Simulation summary

Formula & Symmetry & System & Method & Remark & Result \\
\hline
orthorhombic AlMnScS4 & Imma, no. 74 & - & HSE & - & theoretical largest eigenvalue gap in the neighborhood of the Fermi level 1.251 eV; theoretical E_LUMO − E_HOMO 1.251 eV; max. atomic spin moment ms 4.525 μ_B \\
rhombohedral Al5PAs2Sb2 & R3m, no. 160 & neutral vacancy on the aluminum sublattice (site 4 of 5), 70-atom cell & r²SCAN & - & mean radial shift ⟨Δr⟩ of the defect's first neighbours (negative if inward) 0.042 Å; displacement d_max of the most displaced host atom 0.170 Å \\
TaNb2WS8 & Imm2 & neutral S vacancy (site 3 of 4), 24-atom cell, from the pure elements & DFT-LDA & doubtful: it includes the strain energy of another functional's geometry & defect formation enthalpy ΔHf 2.85 eV \\
hexagonal C40 titanium disilicide & - & (0001) facet, 6.5 Å film & WC & doubtful: it includes the strain energy of another functional's geometry & surface formation energy 2.04 J m-2 \\
monoclinic VNbO5 & P21/m, no. 11 & (010) facet, 3.7 Å film & r2SCAN+D3(BJ) & - & ionisation energy 7.32 eV \\
monoclinic MoLaO4 & C2/c, no. 15 & (010) facet, 11.4 Å film & HSE & - & total magnetic moment per atom 0.17 Bohr magnetons per atom \\
tetragonal PdPt2 & I4/mmm, no. 139 & (110) facet, 3.9 Å film & r2SCAN+D3(BJ)-ATM & - & surface formation energy 2.26 J m-2 \\
orthorhombic V2CaO5 & Pmmn, no. 59 & tantalum replacing vanadium, 1 in 8 & GGA-PBEsol & doubtful: the moment doesn't fit the electron count, so bands are partly filled on this k-mesh & total spin magnetic moment of the cell 1.224 μ_B; max. atomic spin moment ms 0.899 μ_B \\
tetragonal CuMgCa & P4/nmm, no. 129 & neutral carbon interstitial defect, 48-atom cell, from the pure elements & GGA-PBEsol & - & defect formation enthalpy ΔHf 1.44 eV \\
Mo5Pt4 & I4/mmm & (110) surface, 11.8 Å film & GGA-PBEsol & - & theoretical bandgap 0.00 eV \\
Cd3Hg5Se8 & Pm & Bi substituting for Cd (site 1 of 3), 1 in 6 & PET-MAD-S 1.6 (machine-learned potential) & - & ΔE_sub 1.41 eV \\
orthorhombic GaInS3 & Cmc21, no. 36 & - & rev-vdW-DF2 & - & electron band mass 0.19 mₑ \\
Ga5AlN2As4 & Cm & - & GGA-PBEsol & - & electronic DOS in a window of about ±0.4 eV centered on the Fermi energy 0.043 states/eV per atom \\
In2MgAs2 & - & (10-10)-oriented film, about 10 Å thick (on the ordered crystal's own axes), with Tl for the outermost In & r²SCAN & - & electronic DOS in a window of about ±0.2 eV centered on the Fermi energy 0.555 states/eV per atom \\
hexagonal PdTi2N & P63/mmc, no. 194 & (11-20) facet, 4.4 Å film & r²SCAN & - & average nearest-neighbor distance ⟨dNN⟩ 2.149 Å; separation of the film's two opposite outermost atomic planes 2.893 Å; minimum distance between any two atoms 1.930 Å \\
cubic Sr3GeO5 & P-43m, no. 215 & neutral oxygen self-interstitial, 36-atom cell & HSE & - & displacement d_max of the most displaced host atom 0.138 Å \\